Calculated properties

We ran r2SCAN on tetragonal Pt8Al21 (I4_1/a) and found that its total DOS at the Fermi energy calculated with SOC is 0.20 per eV per atom and its cohesive energy with SOC is 4.83 eV atom⁻¹.